DFT results

r2SCAN+U+rVV10 run on TlFeBO6N (space group No. 146) finished: net moment = 0.00 μB/atom